First-principles data

Calculations on GdSnC (P4/nmm, No. 129) (keeping the GdSnO lattice) with MS-PBEl yield a D(E) averaged from about 0.2 eV below to about 0.2 eV above EF of 0.598 states/eV per atom and a maximum spin magnetic moment on a single atom of 6.781 μ_B.
With DFT-LDA, we obtain for A15 Ta3Sn (biaxial ε∥ = -3.6%, (001) plane) a D(E) averaged from about 0.2 eV below to about 0.2 eV above EF of 0.961 states/eV per atom, an E(ε) − E(0) of 55.00 meV per atom and a half-trace of the in-plane stress tensor (compression negative) of -15.66 GPa.
With DFT (PBEsol), we obtain for MgTi2Au3 (P4/mmm, No. 123) a D(E) averaged from about 0.2 eV below to about 0.2 eV above EF of 0.931 states/eV per atom, a spin polarisation in the vicinity of the Fermi level of 3.31 % and a maximum spin magnetic moment on a single atom of 0.497 μ_B.
With SCAN, we obtain for SrTaIr (P4/nmm) a D(E) averaged from about 0.2 eV below to about 0.2 eV above EF of 0.691 states/eV per atom.
With WC, we obtain for Ti2P (P-62m, No. 189) a D(E) averaged from about 0.2 eV below to about 0.2 eV above EF of 1.062 states/eV per atom.
With AM05, we obtain for VAgGa2 (P4/mmm, No. 123) a D(E) averaged from about 0.2 eV below to about 0.2 eV above EF of 0.441 states/eV per atom.
Calculations on TbNbSi (P4/nmm) with HSE06 hybrid DFT yield a D(E) averaged from about 0.2 eV below to about 0.2 eV above EF of 1.185 states/eV per atom, a spin polarisation in the vicinity of the Fermi level of -78.60 % and a maximum spin magnetic moment on a single atom of 6.377 μ_B.
Calculations on BaCu2B2 (I4/mmm) with vdW-DF-cx yield a D(E) averaged from about 0.2 eV below to about 0.2 eV above EF of 0.342 states/eV per atom.
Calculations on CdSn2As2 (R-3m, No. 166) ([11-20]–[1-100] shear strain: +3%) with DFT-LDA yield a D(E) averaged from about 0.2 eV below to about 0.2 eV above EF of 0.276 states/eV per atom, an E(ε) − E(0) of 2.203 meV per atom and a σ_shear of 1.002 GPa.
Calculations on SrCu2SiAs (I4mm, No. 107) (keeping the SrPd2SiAs lattice) with r2SCAN meta-GGA yield a D(E) averaged from about 0.2 eV below to about 0.2 eV above EF of 0.252 states/eV per atom, a polarization-averaged intraband plasma energy of 4.366 eV, a Drude plasma frequency for light polarized in the basal plane of 4.506 eV, an unscreened plasma frequency along c of 4.071 eV, a ρ0λ averaged over transport directions of 19.29 10⁻¹⁶ Ω m² and an in-plane ρ0 × λ (⊥ c) of 18.80 10⁻¹⁶ Ω m².
Calculations on TaNi4Cu (F-43m, No. 216) with DFT (PBEsol) yield a D(E) averaged from about 0.2 eV below to about 0.2 eV above EF of 0.672 states/eV per atom, a shear modulus (VRH average) of 109.8 GPa, an E_Hill of 285.0 GPa, a C11 of 356.4 GPa, a C12 of 175.6 GPa and a C44 of 125.0 GPa.
Calculations on Ti3MoCN (Imm2, No. 44) with rev-vdW-DF2 yield a D(E) averaged from about 0.2 eV below to about 0.2 eV above EF of 0.500 states/eV per atom.
Calculations on SrEuPt2Ge6 (Amm2, No. 38) with r2SCAN meta-GGA yield a D(E) averaged from about 0.2 eV below to about 0.2 eV above EF of 0.406 states/eV per atom, a spin polarisation in the vicinity of the Fermi level of 22.43 %, a shear modulus (VRH average) of 38.50 GPa, an E_Hill of 101.3 GPa, a maximum spin magnetic moment on a single atom of 6.850 μ_B and a ν_VRH of 0.316.
With r2SCAN meta-GGA, we obtain for LuCoC2 (Amm2, No. 38) ([001]–[010] shear strain: +0.75%) a D(E) averaged from about 0.2 eV below to about 0.2 eV above EF of 0.364 states/eV per atom, an E(ε) − E(0) of 0.301 meV per atom and a σ_shear of 1.135 GPa.
With r2SCAN meta-GGA, we obtain for SnPbGe2 (Pmc21, No. 26) (biaxial ε∥ = +1.6%, (001) plane) a D(E) averaged from about 0.2 eV below to about 0.2 eV above EF of 0.069 states/eV per atom, an E(ε) − E(0) of 5.320 meV per atom and a half-trace of the in-plane stress tensor (compression negative) of 1.727 GPa.
With DFT (PBEsol), we obtain for TiTaRuAl3 (Amm2, No. 38) a D(E) averaged from about 0.2 eV below to about 0.2 eV above EF of 0.649 states/eV per atom, a shear modulus (VRH average) of 67.37 GPa, an E_Hill of 177.5 GPa, a polarization-averaged intraband plasma energy of 4.348 eV, a ρ0λ averaged over transport directions of 11.48 10⁻¹⁶ Ω m² and a ν_VRH of 0.317.